Calculations on MnAu4Sn (space group P4/mmm) with r²SCAN yield a net magnetic moment μ of 0.0 μ_B/atom.

Calculations on TiFe6P4 (space group P-6m2) with r²SCAN yield a shortest Fe–P bond length of 2.15 Å and a shortest Ti–P bond length of 2.66 Å.

With r2SCAN+rVV10, we obtain for Br7Np2Rb (space group Cmmm) a m_e* (DOS) of 7.0 m0, a conduction-band effective DOS at room temperature of 4.6e+20 per cm³, an energy of the next same-spin conduction band above the lowest conduction band of 0.00 eV, an opposite-spin CB edge relative to the overall CB minimum of 0.79 eV, a hole effective mass m_h* of 4.8 m0 and a density-of-states mass m_d* for holes of 3.1 m0.

With r²SCAN, we obtain for Ni3S (space group C2) a μ_0M of 0.080 T and a spin polarisation at the Fermi level of -31 %.

With r2SCAN+U, we obtain for GaO6Sr2U (space group P21/c) an average net Bader charge per Sr atom of 1.62 e, an average net Bader charge per Ga atom of 2.01 e, an average net Bader charge per U atom of 2.73 e and an average net Bader charge per O atom of -1.33 e.

With r2SCAN+rVV10, we obtain for ordered Ba2NI0.2Br0.8 (space group R-3m) a 5p-projected electron count per Ba site in the occupied bands of 6.0, a Ba 5p-band center vs. VBM (occupied states) of -12.65 eV, a 2p-projected electron count per N site in the occupied bands of 4.8, a N 2p-band center vs. VBM (occupied states) of -0.51 eV, a 5p-projected electron count per I site in the occupied bands of 5.7 and an I 5p-band center vs. VBM (occupied states) of -3.32 eV.

Calculations on C12H11Br2NO2 (space group P-1) with HSE06 yield a calculated band gap of 2.9 eV.

Calculations on Na3Pu2Se6Tl (space group C2/m) with r2SCAN+rVV10 yield a volume of 27 A^3/atom.

Calculations on LaCo2Al (space group P63/mmc) with r²SCAN yield a μ_0M of 0.44 T and a spin polarisation at the Fermi level of -30 %.

Calculations on C15H14O4S (space group P-1) with r2SCAN+rVV10 yield a 2p-projected electron count per C site in the occupied bands of 2.8, a C 2p-band center vs. VBM (occupied states) of -5.15 eV, a 1s-projected electron count per H site in the occupied bands of 0.7, a H 1s-band center vs. VBM (occupied states) of -5.93 eV, a 2p-projected electron count per O site in the occupied bands of 4.6 and an O 2p-band center vs. VBM (occupied states) of -4.19 eV.

With r²SCAN, we obtain for Ca3Cu4Zn4 (space group Immm) an interband contribution to ε_2 at 3 eV of 4.2 and an interband contribution to ε_2 at 5 eV of 3.8.

Calculations on AlPt2SnSr (space group P4/nmm) with r²SCAN yield a real dielectric function ε_1(633 nm) of -8.3 and an imaginary part of the dielectric constant at a wavelength of 633 nm of 8.7.

Calculations on Cl6MnTiTl (space group Cc) with HSE06 yield a calculated E_g (direct) of 2.63 eV and a calculated energy gap including spin-orbit interaction of 2.62 eV.

With r2SCAN+rVV10, we obtain for Br2ILa2N (space group C2/m) a shortest La–N bond length of 2.37 Å, a shortest La–Br bond length of 3.03 Å and a shortest La–I bond length of 3.35 Å.

With r²SCAN, we obtain for InIr2Zr (space group I4/mmm) a resistivity–mean free path product along the worst axis of 74.7 ×10⁻¹⁶ Ω m².

With r²SCAN, we obtain for Ag2F8GaPb (space group P2/m) a maximum integrated spin magnetization within an atomic sphere of 0.32 Bohr magnetons.